DFT results

r²SCAN+rVV10 gives a Si atom (in C3H9Si; bonded to 3 C, and to F of the surface) of reacted SiMe3Cl (split into C3H9FSi (with F from the slab, with no bond to the surface) and Cl (on Ga)) on GaN(10-10), with one F on each top Ga and one H on each top N (coverage = 1.01/nm2) (remark: other products may be lower) a d_min(Si–C) of 1.85 angstrom, a distance from Si to its farthest bonded C neighbor of 1.86 angstrom, a distance from adsorbate Si to the bonded surface F atom of 1.64 angstrom and a height z (z = 0 at the top heavy atom of the adsorbate-free surface) of 2.2 angstrom.
r²SCAN+rVV10 predicts that a Si atom (in C3H9Si; bonded to 3 C, and to O of the surface) of reacted SiMe3Cl (split into C3H9Si (on O) and Cl (on Ti)) on clean rutile TiO2(110) surface (coverage = 0.87/nm2) (remark: other products may be lower) has a d_min(Si–C) of 1.86 angstrom, a distance from Si to its farthest bonded C neighbor of 1.88 angstrom, a distance from adsorbate Si to the bonded surface O atom of 1.70 angstrom and a height z (z = 0 at the top heavy atom of the adsorbate-free surface) of 1.7 angstrom.
r²SCAN+rVV10 predicts that a Si atom (bonded to 3 C and N; one of 2 alike) of intact adsorbed SiMe3(NHSiMe3) on NiSi(010) (clean surface, Pnma indexing, b = shortest axis) (coverage = 0.44/nm2) (remark: the thin slab distorts; the surface is metastable, as it has a lower form; at best metastable, as a reacted form is lower) has a d_min(Si–C) of 1.85 angstrom, a distance from Si to its farthest bonded C neighbor of 1.86 angstrom, a d(Si–N) of 1.86 angstrom and a height z (z = 0 at the top heavy atom of the adsorbate-free surface) of 3.2 angstrom.
r²SCAN+rVV10 predicts that a Si atom (in C8H23OSb2Si2; bonded to 3 C and Sb; one of 2 alike) of the adsorbed product of the step O-Sb(OEt)2* + Sb(SiMe3)3 → O-Sb(OEt)(Sb(SiMe3)2)* + SiMe3(OEt) (earlier: Sb(OEt)3 binds at O-H and loses OEt as EtOH) on α-cristobalite SiO2(101) surface with 4.9 single silanol groups per nm² (coverage = 0.61/nm2) (remark: the product may have lower forms) has a d_min(Si–C) of 1.87 angstrom, a distance from Si to its farthest bonded C neighbor of 1.88 angstrom, a d(Si–Sb) of 2.59 angstrom and a height z (z = 0 at the top heavy atom of the adsorbate-free surface) of 2.8 angstrom.
r²SCAN+rVV10 gives a surface Si atom (bonded to 3 C, and to C of the adsorbate; 0.1 Å above the adsorbate-free surface's top heavy atom) beside reacted GaMe3 (split into C2H6Ga (on C) and CH3 (on Si)) on bare 4H-SiC(11-20) (coverage = 0.93/nm2) (remark: other products may be lower) a d_min(Si–C) of 1.83 angstrom, a distance from Si to its farthest bonded C neighbor of 1.93 angstrom and a surface–adsorbate Si–C bond length of 1.87 angstrom.
r²SCAN+rVV10 gives a Si atom (in C3H9Si; bonded to 3 C, and to Si of the surface) of reacted SiMe3F (split into C3H9Si (on Si and Ti) and F (on Ti)) on bare C54-TiSi2(001) (coverage 0.64 per nm²) (remark: the thin slab distorts; the surface is metastable, as it has a lower form; other products may be lower) a d_min(Si–C) of 1.88 angstrom, a distance from Si to its farthest bonded C neighbor of 1.90 angstrom, a silicon–silicon bond length to the surface of 2.36 angstrom and a height z (z = 0 at the top heavy atom of the adsorbate-free surface) of 2.4 angstrom.